hexagonal Al₃Au₂Sr in P6/mmm by PET-OMAD-S (machine-learned potential) -> lowest optical phonon frequency at Γ (imaginary shown as negative) 77.18 cm⁻¹
tetragonal Al₃GaIn₄Sb₈ in P4̄m2 by BLYP -> mean atomic volume 35.3 Å³ per atom
rhombohedral AlPdMo₃Ti₃ in R3 by r2SCAN+D3(BJ) -> mean atomic volume 15.3 Å³ per atom
C15 Co₂Nb by DFT-PBEsol (remark: without LO-TO splitting) -> maximum zone-center phonon frequency (no LO-TO splitting) 367 cm⁻¹
tetragonal AuPd₂Sc₃ in P4/mmm by DFT-PBEsol -> bulk resistivity at room temperature 21.5 uOhm cm
Cu2CaSnSSe3 in Cm by DFT-PBEsol (remark: doubtful) -> direction-averaged hole mass mh (harmonic mean) 0.673 m_e
tetragonal AlAuMg₄ in I422 by SCAN -> density of states within about 0.2 eV of the Fermi energy 0.330 states/eV per atom
tetragonal BeMgGe₂P₄ in I4̄, -3.6% biaxial strain in (001), no Poisson relaxation by DFT-r2SCAN -> calculated Eg 1.30 eV
tetragonal Tl₂ZnSe₄ in I4̄2m by DFT-PBEsol -> elastic stiffness constant C44 22.93 GPa, Poisson's ratio (Voigt–Reuss–Hill average) 0.282, longitudinal sound velocity vl (polycrystalline) 2.744 km s⁻¹, speed of sound (shear waves, polycrystal) 1.512 km s⁻¹, Debye temperature from elastic constants 166.0 K
Sr5MgN2Sb2 in I4/mmm by DFT (LDA) -> ΔEf -1.07 eV atom⁻¹
tetragonal K₂RbLiOI₂ in I4mm by SevenNet-l3i5 (machine-learned potential) -> ΔEf -1.38 eV atom⁻¹
orthorhombic Al₂GaScN₄ in Cmmm, at 8 GPa by WC -> calculated Eg 2.07 eV
rhombohedral WHfAg₂O₆ in R3̄ by PET-OMAD-S (machine-learned potential) -> mean atomic volume 12.0 Å³ per atom
rhombohedral In₄Se₃S in R3m, at 1.5 GPa by HSE06+D3(BJ) -> calculated Eg 1.30 eV
hexagonal NiNbSi in P6₃mc by DFT-HSE06 -> ΔEf -0.63 eV atom⁻¹
tetragonal Pt₈Co in I4/mmm, +1.5% biaxial strain parallel to (001) by DFT-PBEsol (remark: without LO-TO splitting) -> maximum zone-center phonon frequency (no LO-TO splitting) 179 cm⁻¹
orthorhombic SnNi in Pmmn by DFT-r2SCAN -> lowest optical phonon frequency at Γ (imaginary shown as negative) 77.73 cm⁻¹
KRhTeSe in R3m by DFT-PBEsol -> mean atomic volume 24.9 Å³ per atom
tetragonal AuZr₂Hf in P4/mmm by PET-OMat-S (machine-learned potential) (remark: without LO-TO splitting) -> maximum zone-center phonon frequency (no LO-TO splitting) 173 cm⁻¹
hexagonal AlCuHf in P6̄m2 by DFT-r2SCAN -> ΔEf -0.38 eV atom⁻¹
orthorhombic VMgO₃ in Cmcm, -3% strain along [001], no Poisson relaxation by SCAN+rVV10 -> largest atomic spin magnetic moment 1.008 μ_B
monoclinic Al₂GaB₂N₅ in Cm, +3.6% [001]/[010] shear strain by r2SCAN+D3(BJ)-ATM -> strain energy 6.112 meV per atom, shearing stress 6.274 GPa
trigonal Ti₄S₃Se₃Te₂ in P3m1 by r2SCAN+rVV10 -> elastic stiffness constant C33 38.14 GPa, elastic stiffness constant C44 7.79 GPa, Poisson's ratio (Voigt–Reuss–Hill average) 0.259
Ca3ZnO4 in Cmmm, -2.4% uniaxial strain along [001] by DFT-r2SCAN -> unit-cell parameter a 6.573 Å, b 9.532 Å, lattice parameter c 3.224 Å, ρ_calc 4.103 g/cm³, mean nearest-neighbour distance 2.270 Å, shortest Zn–neighbor distance in the first coordination shell 2.207 Å